## ordered Ga₀.₇₅Al₀.₂₅P (No. 215), Fe substituting for Al (FeAl), an ordered alloy, in the growth that favours it most, with chemical potentials relative to the elements of -0.09 eV for Fe and -0.69 eV for Al
r2SCAN with HSE06 band edges results
remark: not converged with the cell's size; not checked against measurements
E_f(q = +1, EF = E_VBM): 1.63 eV

## Ru(MeCp)2 adsorbed on Ru(0001) precovered with 7.5 NH per nm², 1.59 nm² cell
rev-vdW-DF2 results
remark: this method missed its lab check on clean surfaces; the layer has a lower arrangement that the search missed; it binds differently on the clean surface
change in E_ads with respect to the pristine surface (positive = less strongly bound): 0.37 eV